We ran SevenNet-l3i5+D3(BJ) (machine-learned potential) on O substituting for N in zinc-blende GaN (F-43m) (1 in 16) and found that its substitution energy is -1.51 eV.
We ran DFT (PBEsol) on Si_{Ga} (site 1 of 3) in monoclinic ordered Ga0.75Al0.25As (Pm, #6) (1-in-12 replacement) and found that its substitution energy is 1.31 eV.
When Se_{Cl} in tetragonal K2PtCl4 (P4/mmm, #123) (1-in-16 replacement) is calculated with SevenNet-l3i5 (machine-learned potential), the substitution energy is 1.81 eV.
We ran DFT (PBE) on Ti_{V} in trigonal VMo3N4 (P-3m1, #164) (1-in-4 replacement) and found that its substitution energy is -1.01 eV.
We ran PET-OMAD-S (machine-learned potential) on Si_{Ge} in tetragonal TiRuGe (P4/nmm, #129) (1-in-8 replacement) and found that its substitution energy is -0.27 eV.
When Pb substituting for Li in Li2CuP (P63/mmc) (1 in 16) is calculated with DFT (r2SCAN), the substitution energy is 3.24 eV.
We ran optB88-vdW on P_{Ge} in tetragonal Ti2Pt2GeSi (P-4m2, #115) (1-in-4 replacement) (remark: doubtful: it includes the strain energy of another functional's geometry) and found that its substitution energy is 0.68 eV.
When Te_{Bi} in rhombohedral Li6SbBi (R-3m, #166) (-0.5% biaxial strain in the (0001) plane (cubic {111}), 1 in 4 substituted) is calculated with SevenNet-0 (machine-learned potential), the substitution energy is -1.09 eV.
When Bi_{Ge} (4-fold site) in orthorhombic ordered Ge1.5Si1.5N4 (Imm2, #44) (1-in-6 replacement) is calculated with SevenNet-0 (machine-learned potential), the substitution energy is 3.50 eV.
When As_{N} (next to 3 Ga and 1 Sc) in hexagonal Ga2ScN3 (P63mc, #186) (1-in-24 replacement) is calculated with DFT (PBE), the substitution energy is 1.73 eV.
We ran PBEsol+D3(BJ) on Al substituting for Ga (site 2 of 2) in InGaSe2 (P3m1) (1 in 8) (remark: doubtful: it includes the strain energy of another functional's geometry) and found that its substitution energy is -0.23 eV.
We ran vdW-DF-C09 on Sb_{W} in hexagonal WVS4 (P-6m2, #187) (1-in-4 replacement) (remark: doubtful: it includes the strain energy of another functional's geometry) and found that its substitution energy is 5.72 eV.
When Ge_{In} (next to 3 As and 1 P) in trigonal ordered InP0.5As0.5 (P3m1, #156) (1-in-18 replacement) is calculated with DFT (PBE) (remark: doubtful), the substitution energy is 0.77 eV.
When N_{O} (site 2 of 5) in monoclinic Sc2O3 (1-in-18 replacement) is calculated with DFT (PBE), the substitution energy is 5.44 eV.
When Ge_{Ga} (site 2 of 4) in trigonal Ga4TeSe2S (P3m1, #156) (1-in-16 replacement) is calculated with PBE+D3(BJ), the substitution energy is 1.48 eV.
When Li_{Zn} in trigonal Cd2ZnTe3 (P3m1, #156) (1-in-4 replacement) is calculated with DFT (PBEsol), the substitution energy is -0.23 eV.
When F_{O} in antiperovskite Sr3PbO (1-in-7 replacement) is calculated with DFT (PBE), the substitution energy is 0.55 eV.
When In_{Hf} in tetragonal HfNbO4 (P-4m2, #115) (1-in-4 replacement) is calculated with PET-MAD-S 1.6 (machine-learned potential), the substitution energy is 4.35 eV.
We ran DFT (r2SCAN) on Mn_{Co} in orthorhombic CoNi2Si6 (Immm, #71) (1-in-4 replacement) and found that its substitution energy is 1.09 eV.
We ran DFT (LDA) on As substituting for N (site 3 of 3) in Ti3CN2 (P-1) (1 in 12) (remark: doubtful: it includes the strain energy of another functional's geometry) and found that its substitution energy is 5.93 eV.
When Sn_{As} in trigonal ordered AlAs0.5Sb0.5 (P3m1, #156) (1-in-9 replacement) is calculated with MACE-MPA-0 (machine-learned potential), the substitution energy is 1.42 eV.
We ran DFT (PBEsol) on As_{Te} (site 2 of 2) in orthorhombic Ga2OSTe (Imm2, #44) (1-in-6 replacement) and found that its substitution energy is 1.31 eV.
We ran r2SCAN+D3(BJ)-ATM on Si_{Ga} (site 2 of 3) in monoclinic ordered In0.5Ga0.5N (Cm, #8) (1-in-9 replacement) and found that its substitution energy is -0.45 eV.
When N_{O} (next to 1 Hf and 2 Ru) in orthorhombic HfRu2IrO8 (Immm, #71) (1-in-16 replacement) is calculated with DFT (PBEsol), the substitution energy is 2.72 eV.